Simulation summary

## bare θ-TaN(0001), ending in Ta, surface Ta atom (bonded to H and 3 N; level with the adsorbate-free surface's top heavy atom; one of 3 alike) beside reacted iPrOH (split into C3H7O (on Ta) and H (on Ta)), coverage 1.12 per nm²
r2SCAN ΔSCF on r2SCAN+rVV10 geometries results
remark: its lab check passed, but had no case like this; the surface is metastable, as it has a lower form; other products may be lower
binding energy offset of the tantalum 4f7/2 photoemission peak from the substrate's own peak: -0.85 eV
initial-state Ta 4f7/2 chemical shift referenced to the substrate signal: -0.42 eV
screening component of the substrate-referenced tantalum 4f7/2 binding-energy shift: -0.43 eV